Computed values

[CHGNet 0.3.0+D3(BJ) (machine-learned potential)] LiSO3F [C2/m], -1.5% biaxial strain in the (001) plane: min. optical phonon freq. at Γ (imag. as negative) = 54.85 cm^-1
[r²SCAN+D3(BJ)] B2S2O9 [C2] (remark: without LO-TO splitting): ω_max(Γ) = 1451 cm^-1